Computed values

* beta-N₄Si₃, (O_{N} + B_{Si}) complex, nitrogen site having 3 silicon neighbours, mean distance 1.74 Å, excess of spin-up over spin-down worth 1 μB at charge -1 and 0 μB at charge -2, charge -1 relaxed to a metastable form: HSE06 + one-dimensional multiphonon theory (remark: one charge is never the lowest (negative U); the pair isn't bound at some charges; such values missed their lab check badly, and real capture can be far faster) σn(T = 300 K) for direct multiphonon capture of an electron at a defect of charge -1 3.6e-17 cm², σn(T = 150 K) for direct multiphonon capture of an electron at a defect of charge -1 6e-18 cm², σn(T = 450 K) for direct multiphonon capture of an electron at a defect of charge -1 7.6e-17 cm², electron capture coefficient Cn at room temperature by direct multiphonon capture, initial charge state -1 5e-10 cm³/s, apparent activation energy for thermally activated electron capture, from σn(T) near 300 K, capture at charge -1 0.05 eV
* intergranular silicon diffusion along the Σ3(112)[11̄0] symmetrical tilt boundary in fcc iridium: DFT-PBEsol (remark: the same calculation in r2SCAN missed its lab check) Si–V pair migration energy along [11̄0] (Ir sites) 1.44 eV, Si–V pair migration energy along [111̄] (Ir sites) 1.39 eV, migration activation energy Em of interstitial(cy) Si parallel to [11̄0] 1.64 eV
* Cu(Me-amd) + OH → Cu(CH₃NC(CH₂)NCH₃) + H₂O in the gas phase, Me-amd: N,N'-dimethylacetamidinate: PBE0-D3(BJ)//ωB97X-D3(BJ) (remark: the same calculation in ωB97M-V missed its lab check on activation energies) enthalpy barrier at 298 K with respect to the free reactants on the doublet potential energy surface -78.9 kJ/mol
* amorphous InGaO_x (In/Ga = 1/5), O atom (bonded to 1 In and 2 Ga; 3.25 Å from the defect) at an O vacancy holding one H (charge -1; as H on metal; the missing O was bonded to 1 In and 2 Ga; nearest metals Ga at 1.8 Å, In at 2.1 Å, Ga at 2.1 Å, Ga at 3.4 Å and Ga at 3.6 Å): LAK on r2SCAN geometries (remark: such values missed their lab check; a learned potential made the glass; metals trap two of the electrons, and in HSE06 such forms are almost never as stable as charge +1) NQCC C_Q for ¹⁷O 4.24 MHz
* amorphous HfO2 with 6.7 F per nm², surface Hf atom (bonded to 7 O, and to F of the adsorbate; 3.8 Å below the adsorbate-free surface's top heavy atom) beside intact adsorbed F2, coverage 0.84 per nm²: r2SCAN+rVV10 (remark: one small patch, and a learned potential made the glass; the surface is metastable, as it has a lower form; partly dissociated, with a bond stretched by over 18%; at best metastable, as a reacted form is lower) shortest Hf–O bond length 2.07 Å, distance from Hf to its farthest bonded O neighbor 2.42 Å, d(Hf–F_ads) 2.25 Å
* monoclinic Ga₂O₃, (V_{O} + Sn_{Ga}) complex, on the 6-fold O-coordinated Ga site (mean Ga–O 2.00 Å) and the 4-fold Ga-coordinated O site (mean O–Ga 2.01 Å), magnetic moment 1 μB in the +2 charge state and 0 μB in the +1 state, metastable configuration for charges +2 and +1: DD-r2SCAN (remark: one charge is never the lowest (negative U); the pair isn't bound at some charges; such barriers missed their lab check, and real ones can be far lower) activation barrier for capture of an electron at charge +2, Marcus model 0.17 eV
* adsorbate-free Ni(111) surface, ordered monolayer of the carboxylic acid C11H5F17O2 (R-COOH → RCOO* + ½ H2, R = 1H,1H,2H,2H-perfluorodecyl), 1-molecule cell, 2.75 molecules/nm²: rev-vdW-DF2 (remark: not checked against measurements; uncertain by about 0.2 μB) spin moment of the ferromagnetic slab after coating minus that before 0.1 μB per molecule
* α-cristobalite SiO₂(101) terminated by 4.9 non-geminal single silanol groups per nm², reaction O-AlMe(OiPr)* + OH → O-Al(OH)(OiPr)* + Me (ligand's substitution by a radical; following O-H* + AlMe2(OiPr) → O-AlMe(OiPr)* + CH4; the grafted Al is bonded to one O and one OH of the surface), cell cross-section 1.63 nm² parallel to the surface: rev-vdW-DF2//r2SCAN+rVV10 (remark: not checked against measurements; a barrierless path may exist; the saddle may be that of another motion) ΔETS with reactants at infinite separation as reference -1.50 eV, backward barrier from the adsorbed products 0.85 eV
* amorphous In-Ga-Zn oxide (In:Ga:Zn = 2:1:2), In atom (with a share of the trapped electrons; neighbours O at 2.08, 2.12 and 2.13 Å; nearest metal Ga at 2.65 Å; 2.03 Å from the defect) at an O vacancy holding one H (charge -1; as H on metal; the missing O was bonded to 1 In, 1 Ga and 1 Zn; nearest metals Ga at 1.5 Å, Zn at 1.9 Å, In at 2.0 Å, Zn at 3.4 Å and Zn at 3.7 Å): LAK on r2SCAN geometries (remark: such values missed their lab check, which had only other elements; a learned potential made the glass; it may ionize in a larger cell; metals trap two of the electrons, and in HSE06 such forms are almost never as stable as charge +1) ¹¹⁵In quadrupolar coupling constant C_Q -329 MHz, electric field gradient asymmetry parameter 0.13
* pre-reaction complex of the gas-phase protolysis Ta(CH₃O)₃(OH)₂ + H₂O → Ta(CH₃O)₂(OH)₃ + CH₃OH, singlet spin state: PW6B95-D3(BJ)//ωB97X-D3(BJ) (remark: not checked against measurements) 298 K enthalpy referenced to the isolated reactants -39.7 kJ/mol
* Hf₀.₅Zr₀.₅O₂ on Si(001) with an interfacial SiO₂ layer, O atom (bonded to 2 Si at 1.62 to 1.69 Å with an angle of 158°; 2.4 Å from the defect's centre; 2.2 Å into the amorphous SiO2 from the SiO2/Hf0.5Zr0.5O2 interface nearest the channel's lower face) at an O vacancy (charge 0; 0.1 Å into the amorphous Hf0.5Zr0.5O2 from the SiO2/Hf0.5Zr0.5O2 interface nearest the channel's lower face) in a stack: r2SCAN ΔSCF on HSE06 geometries (remark: atoms' shifts narrowly missed their lab check; one small model of the interface) O 1s core-electron binding energy (CEBE) minus its mean inside the amorphous SiO₂ on the channel's top face without the defect -0.66 eV
* uncoated rutile-phase SnO₂(110), ordered monolayer of the thiol C11H24OS (R-SH → RS* + H*, R = 11-hydroxyundecyl, H* on a surface anion), 1-molecule cell, 2.33 molecules/nm²: r2SCAN+rVV10 on rev-vdW-DF2 geometries (remark: not checked against measurements; sensitive to the slab's thickness) ΔE_rxn per molecule (vs uncoated surface + gas, negative if favourable) -3.12 eV
* 4H-CSi, (Cᵢ + Sc_{Si}) complex, k-type Si site, M = 1 μB (q = 0), M = 0 μB (q = -1), metastable structure at q = -1: HISS (remark: this method missed its lab check) (0/1−) CTL above the VBM 2.36 eV, (0/1−) CTL below the CBM 1.32 eV
* RuSi (Pm3̄m, no. 221), Cdᵢ center: PBEsol on r2SCAN geometries (remark: not checked against measurements; it pushes an atom of Si off its site) solution energy of Cd relative to bulk Cd 8.09 eV
* hydroxylated α-Al2O3(0001), with 15.3 bridging OH per nm², Ru atom (in a molecule with no bond to the surface; bonded to 7 C) of intact adsorbed tricarbonyl(2,3-dimethylbutadiene)ruthenium, coverage 0.73 per nm²: r2SCAN ΔSCF on r2SCAN+rVV10 geometries (remark: its lab check passed, but had no case like this; its calibration, in a metal, may not carry over; less sure for a transition metal in a compound) Ru 3d5/2 binding energy (referenced to the vacuum level of the adsorbate-free surface, calibrated to one measured line) 286.13 eV
* SiO₂-on-silicon system with (111) substrate orientation, O atom (bonded to 2 Si at 1.63 to 1.64 Å with an angle of 150°; 0.0 Å from the defect's centre; 4.2 Å into the amorphous SiO2 from the interface) at an O dangling bond (backed by one Si) (charge +1; 4.2 Å into the amorphous SiO2 from the interface) in a stack: r2SCAN ΔSCF on HSE06 geometries (remark: atoms' shifts narrowly missed their lab check; one small model of the interface; atoms move off their sites; the defect has rebonded away from its first site; not converged with the cell's size) XPS binding-energy shift of O 1s from the same atom's defect-free value -0.30 eV